Within HSE06 on r2SCAN+rVV10 geometries, a freestanding polar orthorhombic (Pmn2_1) HfO2 (101) slab with 6 cation layers (indexed on a 3.4 × 5.1 × 3.8 Å cell, 1×2 cell, with 1 × (O²⁻ added on the positive face and O²⁻ taken off on the negative face) per 52 Å² cell) (remark: not checked against measurements; includes the effect of the field from its faces' net charge; it may have no barrier to the lower form; only metastable) is found to have a slab energy in excess of the bulk crystal divided by the total area of both surfaces of 1.740 J m-2 and a relative energy with the bulk monoclinic (P21/c) phase set to zero of 608.6 meV per cation.